| formula | system | theory | remark | result |
|---|---|---|---|---|
| clean amorphous HfO$_2$ surface | surface Hf atom (bonded to 6 O; 2.1 Å below the surface's top heavy atom) | PBEsol ΔSCF on r2SCAN+rVV10 geometries | its lab check passed, but had no case like this; one small patch, and a learned potential made the glass; less sure for a transition metal in a compound | Hf 4f7/2 core-level shift with respect to the substrate line 0.35 eV |
| stack of orthorhombic Hf0.5Zr0.5O2 between TiN(111) electrodes | interface (1) | DFT (PBEsol) | one small model of the interface; the same calculation in HSE06 failed its lab check | electron Schottky barrier height at the metal/oxide interface 0.39 eV |
| amorphous SiO2 with 4.1 OH per nm² | C atom (in C8H20HfO4; bonded to 2 H, O and C; C-O 1.41 Å, C-C 1.52 Å; one of 3 alike) of reacted Hf(OEt)4 (split into C6H15HfO3 (on O) and C2H5O (on Si)), coverage 0.34 per nm² | r2SCAN on r2SCAN+rVV10 geometries | one small patch, and a learned potential made the glass; the surface is metastable, as it has a lower form; other products may be lower | atoms-in-molecules (AIM) charge on C in the ground state 0.62 e; final-state Bader charge of C, including the core-hole charge -0.51 e; Bader electrons gained by the adsorbate upon core-hole creation (overestimates the charge transfer) 0.06; spread of initial-state C 1s binding-energy shifts over like sites (maximum minus minimum) 0.35 eV |
| reaction Ni(EtCp)2(g) + 6 Al(CH3)2Cl(g) → NiAl3(s) + 3 Al(CH3)Cl2(g) + 23/7 cyclo[C(CHCH3)CHCHCHCH](g) + 131/14 H2(g) | - | ωB97M(2) with measured sublimation enthalpies and rev-vdW-DF2's formation energy of the solid | the same calculation in ωB97M-V missed its lab check | reaction enthalpy at 298 K 6.04 eV |